Calculated properties

According to HSE06, Sc6CuAuIn4 [I4/mmm, tetragonal] has a calculated VBM–CBM gap of 0.00 eV. According to GFN1-xTB (tight binding), Al3BP3As [Pmm2, orthorhombic] has a mean atomic volume of 18.9 Å3/atom.